According to hybrid DFT (HSE06), Ba₂SnTe₂S₂(101̄) surface (P2₁/m, monoclinic) (outermost layer Ba, subsurface Te, from the bulk band edges) has an electron affinity of 3.07 eV. At the hybrid DFT (HSE06) level, the (11-22) surface of SrGeTeO6 (P312) (ending in O over 2 O, from the bulk band edges) shows an electron affinity of 3.40 eV.